Calculated properties

[r2SCAN+rVV10] Ca6Te5 (No. 12): electron effective mass along a direction 9° from [10−1] = 0.52 m_0, electron effective mass along a direction 9° from [101] = 0.55 m_0, electron m* (∥ b) = 0.65 m_0
[DFT-r2SCAN] TaW2Mo (Immm): Ta 5d projected DOS at the Fermi level (states/eV per Ta atom) = 0.30, W 5d projected DOS at the Fermi level (states/eV per W atom) = 0.30, Mo 4d projected DOS at the Fermi level (states/eV per Mo atom) = 0.27
[DFT-r2SCAN] In3Al2F9 (No. 167): volume per atom = 15.9 Å³ per atom
[r2SCAN+rVV10] Rb2SnSb (No. 57): rubidium 4p occupation number per atom = 6.0, band center ε_4p − EF of occupied Rb states = -13.07 eV, tin 5s occupation number per atom = 1.7, band center ε_5s − EF of occupied Sn states = -7.23 eV, tin 5p occupation number per atom = 2.7, band center ε_5p − EF of occupied Sn states = -2.80 eV
[DFT-r2SCAN] NiSi (No. 12): real relative permittivity (n² − k²) at 633 nm = 5.0, imaginary part of the dielectric function at 633 nm = 17
[r2SCAN+U] CaFe2(PO4)2(OH) (No. 55): Vzz(Ca) = 1.49 ×10²¹ V/m², quadrupole asymmetry parameter for calcium = 0.02, unsigned quadrupole coupling constant (QCC) of Ca = 1.47 MHz, frequency of the uppermost Ca NQR line = 0.316 MHz, Vzz(H) = 3.50 ×10²¹ V/m², quadrupole asymmetry parameter for hydrogen = 0.06
[DFT-r2SCAN] Sc4RuAl3 (No. 123) (remark: metallic, and in good metals electrons carry most of the heat): ratio of bulk to shear moduli (K/G) = 1.65, longitudinal sound velocity = 6.50 km/s, transverse sound velocity = 3.76 km/s, mean acoustic wave velocity = 4.17 km/s, T_Debye = 470 K, amorphous limit of the lattice thermal conductivity = 1.1 W/(m·K)
[DFT-r2SCAN] Ti6GaSb (No. 38): calculated Eg = 0.00 eV